Compound  Space group  Case  Method  Volume [Å³ per atom]
Y5Si3C  P63/mcm  -  PET-MAD-S 1.6 (machine-learned potential)  22.4
Ti2V2Si3Ge  Pmm2  +1.5% uniaxial strain along [001]  PBE  14.4